Computed values

At the PBEsol level, NaLiTiCrSe4 (P2) (2 + 2 superlattice) shows a magnetic moment per atom of 0.49 μB per atom.
According to PBEsol+SOC, SmScP2 (R-3m) has a magnetic moment per atom of 1.28 μB per atom.
At the LAK level, Fe4Co2SiGe (P-4m2) (1 + 1 superlattice) shows a magnetic moment per atom of 1.54 μB per atom.
According to LDA, W2Co5Ir5 (Pmmm) (1 + 1 superlattice) has a magnetic moment per atom of 0.00 μB per atom.